Simulation summary

formula & system & functional & remark & enthalpy at 298 K with respect to the infinitely separated reactants [kJ/mol] \\
\hline
an intermediate of the gas-phase ligand exchange AlH(CH3)2 + Zn(C2H5)2 → Al(C2H5)(CH3)2 + ZnH(C2H5) & singlet, with both the old and the new bonds & r²SCAN-D4//ωB97X-D3(BJ) & not checked against measurements & -97.1 \\
the reactant complex of the gas-phase reaction Hf(CH3)2Cp2 + Si(OH)(CH3)(OSiH3)2 → Hf(OSi(CH3)(OSiH3)2)(CH3)Cp2 + CH4 & singlet; second reactant: a molecular model of a silanol beside a methyl; surface modeled: a low-k organosilicate & r²SCAN-D4//ωB97X-D3(BJ) & not checked against measurements & -26.7 \\